Simulation summary

formula	space group	system	theory	remark	result
a single Cl adatom on monolayer 1T-ZrS2	-	-	HSE06+D3(BJ)//r2SCAN+rVV10	not checked against measurements	E_b of the adatom relative to the free atom (negative = bound) -0.876 eV
amorphous In-Ga-O with In:Ga = 1:5	-	Ga atom (bonded to 5 O at 1.89 to 2.07 Å), no defects, quench #7	HSE06 on r2SCAN geometries	such values missed their lab check; a learned potential made the glass; the sign means little, as η is near 1	⁷¹Ga NMR quadrupolar coupling parameter C_Q 10.6 MHz
dinickel silicide	Pnma, orthorhombic	substitutional Be impurity at the Ni site (BeNi), most stable of the symmetry-inequivalent sites	RPBE on r2SCAN geometries	not checked against measurements	solution energy of Be relative to bulk Be and bulk Ni 0.81 eV
diffusion of the pair of substitutional Mo and a vacancy on Ni sites in bulk MnP-type NiSi	-	-	r2SCAN meta-GGA	not checked against measurements	diffusion barrier 2.09 eV
isolated Pt adatom at the A-type step (square microfacet) of Os(0001)	-	-	DFT (PBEsol)	-	adatom energy at the step bottom relative to the terrace -1.423 eV
tungsten	Im3̄m, cubic	free-standing (110) slab, 1.12 nm thick,, thickness: 5 atomic layers, adsorbate: F (ordered, top side only), coverage: 7 atoms/nm²	r2SCAN meta-GGA	-	density of states at the Fermi energy per conductor atom 0.572 states/(eV atom)
amorphous Ga-Zn-O with Ga:Zn = 1:2	-	Zn atom (with a share of the trapped electrons; neighbours O at 2.08 and 2.21 Å; H at 1.69 Å; nearest metal Ga at 2.52 Å; 1.36 Å from the defect) at an O vacancy holding one H (charge -1; as H on metal; the missing O was bonded to 1 Ga and 2 Zn; nearest metals Zn at 1.4 Å, Ga at 1.6 Å, Zn at 2.3 Å, Zn at 3.2 Å and Zn at 3.3 Å)	r2SCAN meta-GGA	not checked against measurements; a learned potential made the glass; metals trap two of the electrons, and in HSE06 such forms are almost never as stable as charge +1; without the cell's charged background, about 0.2 eV higher per unit of positive charge; with the core hole its sign may differ	initial-state Zn 1s core-level binding energy shift relative to the Zn average in the defect-free film 1.00 eV; defect-induced initial-state shift in the Zn 1s binding energy of the same atom 1.11 eV
near-interface Ge_Si in SiO₂/4H-SiC (polar faces)	-	1.4 Å into the 4H-SiC from interface 2, the C face, (000-1), of 4H-SiC against SiO2, at a site bonded to 4 C, Fermi level at the VBM of 4H-SiC, against Ge and Si	HISS	one site in one model; not checked against measurements	E_f (q = 0) 1.36 eV
O-site N with added H close to the a-Al₂O₃/a-InGaZnO₄ interface	-	0.2 Å into the a-InGaZnO₄ from interface 1	HISS	one site in one model; the glass itself may hold the carrier; the passivant doesn't stay bonded at the defect; includes a wider rearrangement of the stack; its depth differs with its charge; the same calculation in HSE06 missed its lab check	(+5/0) charge transition level above the VBM of amorphous InGaZnO₄ 2.59 eV
a Ge dangling bond (backed by three Ge) near the interface of GeO2 on Ge(111)	-	0.9 Å into the Ge from interface 2, total charge 0, reaction: Ge• + H2 → Ge-H + H	LC-ωPBE	one path at one site in one model; not checked against measurements	total-energy change from separated reactants to separated products 1.21 eV
CoSi2	Fm-3m	added Sb atom, having taken the site of one Si, which it pushed off	PBEsol + defect scattering theory	not checked against measurements; less reliable, as a host atom has left its site; probably only metastable against splitting into two defects	residual resistivity increase per at.% of defects, dilute limit 15.6 μΩ cm per at.%
reaction TaH3Cp2(g) + 2 SiH4(g) → TaSi2(s) + 2 CpH(g) + 9/2 H2(g)	-	-	rev-vdW-DF2	this method missed its lab check, putting depositions too far uphill	ΔE_el for the reaction -0.67 eV; ΔG_rxn (200 °C, each gas at 1 bar) -2.81 eV; ΔG_rxn (300 °C, each gas at 1 bar) -3.24 eV; ΔG_rxn (400 °C, each gas at 1 bar) -3.67 eV
rutile SnO2	P42/mnm	Ni on Sn's site, in its lowest form at each charge	r2SCAN meta-GGA	the spin is unsure; the supercell may bias an open shell's anisotropy; not checked against measurements	rate of change of the formation energy with equibiaxial tensile strain in (001), charge -1, Fermi level at the top of the valence band 55 meV/%; slope of defect formation energy vs. tensile strain, uniaxial stress along [100], charge -1, Fermi level at the valence band edge 11 meV/%
amorphous Al2O3 with 7.2 OH per nm²	-	reaction O-H* + ZnEt2 → O-ZnEt* + C2H6 (first ligand exchange), 1.11 nm² cell	HSE06-D3(BJ)//r2SCAN+rVV10	r2SCAN+rVV10 missed its lab check on barriers; one patch of a glass that a learned potential made	transition-state energy relative to the adsorbed state 0.48 eV; ΔE_TS with reactants at infinite separation as reference -0.67 eV; reverse barrier from the adsorbed products 1.69 eV; E_a,overall incl. desorption (largest energy increase from any state to a later one) 0.48 eV
amorphous Ga-Zn-O with Ga:Zn = 2:1	-	O atom (neighbours Ga at 1.83 Å (which has 3 O), Zn at 1.90 Å (3 O), Zn at 1.92 Å (4 O); 2.26 Å from the defect) at an O vacancy holding one H (charge 0; as H on metal; the missing O was bonded to 2 Ga and 1 Zn; nearest metals Ga at 1.7 Å, Ga at 1.9 Å, Zn at 2.0 Å, Zn at 3.1 Å and Ga at 3.3 Å)	LAK on r2SCAN geometries	a learned potential made the glass; it may ionize in a larger cell; this form is never the stable one in HSE06	local s spin magnetization inside the PAW sphere 0.004 electrons; atomic p spin population (PAW sphere) 0.043 electrons
charge-compensated Ca-doped tetragonal Hf₀.₇₅Zr₀.₂₅O₂ (P42/nmc) with Ca on 6.25% of cation sites and vacancies on 3.12% of O sites	-	stress-free, Hf₂₃Zr₇Ca₂O₆₂ SQS supercell, one configuration	HSE06 hybrid DFT	not checked against measurements; the tetragonal cell is distorted, and is tetragonal only on average	theoretical band-gap energy (counting any defect levels) 5.79 eV